Computed values

- Fm-3m HfN(100) on I-42d ZnGeAs2(110): r²SCAN+rVV10 shortest interfacial contact distance 2.84 angstrom, dipole-induced potential shift at the interface -2.26 eV
- Im-3m W(100) on Cm B4C(010): r²SCAN+rVV10 shortest interfacial contact distance 2.12 angstrom, dipole-induced potential shift at the interface -0.14 eV
- Imm2 Cu2GeTe3 (010) on top of P4_12_12 TeO2 (101): r²SCAN+rVV10 shortest interfacial contact distance 1.96 angstrom, dipole-induced potential shift at the interface 0.17 eV
- P-6m2 WN (0001) on top of Fm-3m ZrO2 (111): r²SCAN+rVV10 shortest interfacial contact distance 2.15 angstrom, dipole-induced potential shift at the interface 1.24 eV
- P63/mcm Ti5Si3(10-10) on P63/mmc AgCoO2(0001): r²SCAN+rVV10 shortest interfacial contact distance 2.60 angstrom, dipole-induced potential shift at the interface -0.20 eV
- Fm-3m VN (100) on top of P-6m2 InSe (0001): r²SCAN+rVV10 shortest interfacial contact distance 2.96 angstrom, dipole-induced potential shift at the interface -0.47 eV
- I-42m Cu2CdGeTe4 (001) on top of F-43m SiC (100): r²SCAN+rVV10 shortest interfacial contact distance 2.08 angstrom, dipole-induced potential shift at the interface -1.32 eV
- P6422 TaSi2(10-10) on Pna21 BiInO3(100): r²SCAN+rVV10 shortest interfacial contact distance 1.69 angstrom, dipole-induced potential shift at the interface -0.60 eV